DFT results

Formula & Space group & Functional & Result \\
\hline
NaCl$_{3}$ & #223 & DFT-r2SCAN & d$_{NN}$(Cl–Cl) 2.73 Å; nearest-neighbour Na–Cl distance 3.05 Å \\
Sn$_{2}$Sr & #166 & DFT-r2SCAN & interband ε$_{2}$ at 0.5 eV 0.44; interband ε$_{2}$ at 0.75 eV 2.8; interband ε$_{2}$ at 1 eV 3.8; interband ε$_{2}$ at 1.25 eV 4.9; interband ε$_{2}$ at 1.5 eV 7.5; interband ε$_{2}$ at 2 eV 21 \\